First-principles data

LAK on r2SCAN geometries predicts that an In atom (neighbours O at 2.08, 2.13, 2.15, 2.18, 2.21 and 2.44 Å; nearest metal Zn at 3.09 Å; 4.77 Å from the defect) at an O vacancy (charge +1; the missing O was bonded to 3 In; nearest metals In at 2.1 Å, In at 2.2 Å, In at 2.6 Å, In at 3.3 Å and Zn at 3.5 Å) in amorphous In-Ga-Zn oxide (In:Ga:Zn = 2:1:2) (remark: a learned potential made the glass; this form is never the stable one in HSE06) has a s contribution to the local spin moment in the PAW sphere of 0.002 electrons, a p-projected spin density integrated over the atomic PAW sphere of 0.001 electrons and a d contribution to the atomic spin moment inside the PAW sphere of 0.000 electrons. scalar-relativistic r2SCAN gives a two-atom system of uncharged S and Bi in free space (lowest state found, φ defined by V(r) = (Z_1Z_2e²/4πε_0r)φ(r)) (remark: not checked against measurements; lacks spin-orbit coupling, which matters here) a screening function of the repulsive pair potential at 1 Å of 0.00863, a screening function of the repulsive pair potential at 1.1 Å of 0.00630, a screening function of the repulsive pair potential at 1.2 Å of 0.00461, a screening function of the repulsive pair potential at 1.3 Å of 0.00332, a screening function of the repulsive pair potential at 1.4 Å of 0.00232 and a screening function of the repulsive pair potential at 1.5 Å of 0.00156. HSE06 + one-dimensional multiphonon theory predicts that Au at an interstitial site in beta-trisilicon tetranitride [P6_3/m] (total spin moment of 1 μB in the 0 charge state and 0 μB in the -1 charge state) (remark: such values missed their lab check badly, and real capture can be far faster) has a direct multiphonon electron capture cross-section at 300 K, charge state 0 of 1.1e-20 cm², a direct multiphonon electron capture cross-section at 150 K, charge state 0 of 8.2e-21 cm², a direct multiphonon electron capture cross-section at 450 K, charge state 0 of 2.3e-20 cm², a nonradiative electron capture coefficient at 300 K, direct multiphonon emission, for a center initially in charge state 0 of 1.5e-13 cm³/s and an Eσ for electron capture near 300 K, initial charge state q = 0 of 0.03 eV. PBEsol (partly with r2SCAN force constants) + T-matrix and Boltzmann transport predicts that substitutional Ga on the Al site in aluminium antimonide (charge state 0, 1×10²⁰ defects per cm³) (remark: the same calculation in r2SCAN missed its lab check) has a lattice thermal conductivity κL at 200 K of 51.8 W/m·K, a lattice thermal conductivity κL at 400 K of 24.5 W/m·K and a lattice thermal conductivity κL at 600 K of 15.3 W/m·K. ωB97M-V//r2SCAN+rVV10 predicts that NF3-adsorbed hydroxylated m-HfO2 (-111) surface, 2.3 bridging and 2.3 terminal OH groups/nm² (molecularly adsorbed at 0.76 per nm²) (remark: not checked against measurements; at best metastable, as a reacted form is lower in r2SCAN+rVV10) has an E_ads (negative for stable adsorption) of -0.49 eV. HSE06 hybrid DFT gives substitutional Tc on the Mg site in magnesium monoxide (most stable geometry for each charge state) (remark: the supercell may bias an open shell's anisotropy; not checked against measurements) a lower bound over defect orientations of the formation energy change per unit tensile biaxial strain in the (001) plane, charge +1, Fermi level at VBM of -57 meV/%, a biaxial strain coefficient of the defect formation energy ((001) plane, tensile positive), highest value over all orientations, charge state +1, Fermi energy at the valence-band edge of -31 meV/%, a rate of change of the formation energy with uniaxial-stress tensile strain along [110], q = +1, Fermi energy at the valence band edge, lowest value over orientations of -27 meV/% and a maximum strain derivative of the defect formation energy over orientations, uniaxial tension along [110], charge state +1, Fermi level at the VBM of -15 meV/%. r2SCAN meta-GGA gives B+Lu co-substituted AlN in the zinc blende structure (cation site fractions: B 8.33%, Lu 8.33%) (stress-free, Al40B4Lu4N48 SQS supercell, one configuration) (remark: not checked against measurements) an energy difference from the wurtzite phase, E − E_wurtzite of 49.4 meV per formula unit. harmonic transition-state theory on RPBE//rev-vdW-DF2 predicts that BF2* → BF* + F* on Mo(321) already carrying 23.4 × 10¹⁴ B adatoms/cm² (supercell area of 1.11 nm²) (remark: the layer has a lower arrangement that the search missed; the barrier may be too high, as the path starts above the reactants' lowest state; the surface itself rearranges; the layer rearranges into a lower form than its reference) has a lg(k_fwd/s⁻¹) at 200 °C of 1.6, a lg(k_fwd/s⁻¹) at 300 °C of 3.5 and a lg(k_fwd/s⁻¹) at 400 °C of 4.8. optB88-vdW//rev-vdW-DF2 predicts that CH2C(O)CHC(CH2)O* → CH2C(O)CHC(CH)O* + H* on Rh(111) already carrying 4.0 × 10¹⁴ N adatoms/cm² (supercell area of 1.01 nm²) (remark: the same calculation in rev-vdW-DF2 missed its lab check on clean surfaces' barriers) has an energy barrier for the surface reaction from the adsorbed initial state of 1.34 eV, a reverse activation barrier from the separately adsorbed products of 0.37 eV and a transition-state destabilization relative to the clean surface, both energies referenced to the gas (positive = less stable) of 0.39 eV. rev-vdW-DF2 on r2SCAN+rVV10 geometries predicts that one N2 molecule in a-SiBCN (8 at.% H, Si28B24N54C8H10 supercell) (one amorphous cell, at the diffusion path's bottleneck, nearest atom 1.69 Å from its center in the gas-free matrix, minimum penetrant–matrix distance N–H 1.77 Å) (remark: not checked against measurements; the glass is a bond-switching model; for the intact gas, which may also react with the glass; what the saddle joins is unconfirmed; the top is approximate, as no saddle converged) has a permeation barrier (highest point on the lowest-barrier path through the glass, relative to the free gas) of 0.76 eV and an ETS − E_min for diffusion (TS: highest point of the easiest path through the glass, min: lowest-energy site) of 1.06 eV. r2SCAN+rVV10 predicts that a surface W atom (bonded to O and 10 W; 1.2 Å below the surface's top heavy atom; one of 8 alike) of W(110), with half a layer of O in threefold hollows (2×1) has a bond distance R(W–O) of 2.04 Å, a min. W-W bond distance of 2.63 Å and a W-W bond length (max) of 3.19 Å. HSE06 on r2SCAN geometries predicts that a Ga atom (bonded to 4 O; 2.78 Å from the defect) at interstitial H (charge -1; as a hydroxyl; nearest metals Ga at 2.6 Å, Ga at 2.6 Å, Ga at 2.7 Å, Ga at 2.8 Å and Ga at 2.8 Å) in a-InGaO (In:Ga = 1:5) (remark: such values missed their lab check; a learned potential made the glass; metals trap two of the electrons, and in HSE06 such forms are almost never as stable as charge +1; includes a lasting rearrangement of the glass) has a C_Q(⁷¹Ga) of 24.9 MHz.